Calculated properties

Ca3Al2O6 in I4/mmm, tetragonal, point defect O_i
functional: r²SCAN with HSE06 band edges
remark: further charges may be stable
no. of unpaired electrons for defect charge -1: 1
no. of unpaired electrons for defect charge -2: 0.00

MgCd3Te4 in I-42m, tetragonal, point defect Te_Cd, 4d site at (0, 0.5, 0.25), at the chemical potential limit giving the lowest defect formation energy
functional: r²SCAN+rVV10 with HSE06 band edges
formation energy at the VBM for charge state +2: 0.85 eV
formation energy at the VBM for charge state +1: 1.06 eV
formation energy at the VBM for charge state 0: 1.64 eV
formation energy at the VBM for charge state -1: 3.10 eV
formation energy at the VBM for charge state -2: 4.64 eV

Ag2CdGeS4 in Pmn21, orthorhombic, point defect F_S, 2a site at (0, 0.38, 0.87)
functional: HSE06
(+1/−1) transition level above the valence band: 1.49 eV
(+1/−1) transition level below the conduction band: 0.26 eV

AgZn3InS5 in P1, triclinic, self-localized electron
functional: r2SCAN
remark: no self-trapped carrier was found
polaron self-trapping energy: 0.00 eV